crystal; space group; system; theory; remark; result; measured
cubic perovskite potassium lead tribromide; -; -; r²SCAN; -; electron effective mass 0.22 electron masses; -
B2NP; Cm; -1.5% biaxial strain in the (001) plane; PBEsol; -; electron effective mass 0.46 electron masses; -
wurtzite zinc sulfide; -; -; GW (G0W0@PBE); -; calculated band gap 3.18 eV; band gap = 3.91 eV (2H, 2 K, gap at Gamma)
Pb₂CGe; P3m1; -; PBE; without LO-TO splitting; highest zone-center phonon 418 cm⁻¹; -
Ga₄Al₂P₃As₃; Pm; -; PET-OMat-S (machine-learned potential); -; "shear modulus (Hill average) 43.16 GPa; Young's modulus (Hill average) 107.1 GPa; Poisson's ratio (Hill average) 0.241; Vickers hardness (empirical estimate) 6.517 GPa; longitudinal speed of sound in a polycrystal 5.586 km/s; transverse speed of sound in a polycrystal 3.264 km/s"; -
Y₂InGa₃N₆; P31m; biaxial ε_∥ = -1%, (0001) plane; PBEsol; -; volume 14.0 Å³ per atom; -
InAsNi₂O₆; R3; -; PBEsol; doubtful: the gap is so narrow that the bands may be inverted; electron effective mass 0.28 electron masses; -
In7P3Sb4; Imm2; +0.5% uniaxial strain along [100]; MACE-MPA-0 (machine-learned potential); -; "energy relative to the unstrained cell 0.136 meV/atom; uniaxial stress, positive in tension 0.276 GPa"; -